Computed values

Formula & System & Theory & Remark & Shift in adsorption energy vs. the clean surface (positive if weaker) [eV] \\
\hline
MoCl$_5$ adsorbed on the Mo(110) surface precovered with 10.7 × 10^14 O atoms/cm² & lateral cell area: 1.12 nm² & RPBE//rev-vdW-DF2 & the same calculation in rev-vdW-DF2 missed its lab check on clean surfaces; the layer rearranges into a higher form than its reference, and a lower one may exist; it may split as it lands; an adsorbed state may be short-lived; the layer has a lower arrangement that the search missed & 3.75 \\